At the r2SCAN level, the H$_{i}$-S$_{P}$ complex in zinc-blende InP (0 charge state, C_3v configuration) (remark: the structure may be metastable in r2SCAN) shows a H-In bond distance at the defect in the 64-site cell with one k-point of 1.874 Å, a S–In separation averaged over 3 neighbours of the defect's sulfur atom (64-site supercell, single-k-point sampling) of 2.584 Å and a total magnetic moment (spin contribution) of 0 μB.